Simulation summary

(101) face of alpha-cristobalite SiO2 carrying 4.9 hydroxyls per square nanometre as single silanols, surface O atom (bonded to H and Si, and to In of the adsorbate; donating an H bond to O; 0.2 Å below the adsorbate-free surface's top heavy atom) beside intact adsorbed InMe3, 0.61 nm⁻² coverage / HSE06 ΔSCF on r2SCAN+rVV10 geometries (remark: its lab check passed, but had no case like this) / O 1s XPS binding energy referred to the vacuum level of the surface before adsorption and calibrated to a single measured peak 538.76 eV / ΔBE(O 1s) vs. the substrate peak 0.80 eV
hydroxylated α-Al2O3(0001) termination with 15.3 μ-OH/nm², surface O atom (bonded to 2 Al, and to B of the adsorbate; 0.1 Å above the adsorbate-free surface's top heavy atom; one of 2 alike) beside the adsorbed product of the step O-H* + O-BCl2* → (O)2BCl* + HCl (earlier: BCl3 binds at O-H and loses Cl as HCl), 0.73 nm⁻² coverage / PBEsol ΔSCF on r2SCAN+rVV10 geometries (remark: its lab check passed, but had no case like this; the product may have lower forms) / O 1s XPS binding energy referred to the vacuum level of the surface before adsorption and calibrated to a single measured peak 535.54 eV / ΔBE(O 1s) vs. the substrate peak 1.20 eV
hydroxylated (001) face of monoclinic-phase HfO2 bearing 7.6 bridging OH groups per square nanometer, O atom (in C2H3O2; bonded to C, and to Hf of the surface) of reacted acetic acid (split into C2H3O2 (on Hf) and H (on O)), 0.95 nm⁻² coverage / r2SCAN ΔSCF on r2SCAN+rVV10 geometries (remark: its lab check passed, but had no case like this; other products may be lower) / O 1s XPS binding energy referred to the vacuum level of the surface before adsorption and calibrated to a single measured peak 536.77 eV / ΔBE(O 1s) vs. the substrate peak 1.47 eV / initial-state component of the O 1s binding energy shift with respect to the substrate line 0.36 eV / final-state relaxation term in BE(O 1s) − BE(substrate O 1s) 1.11 eV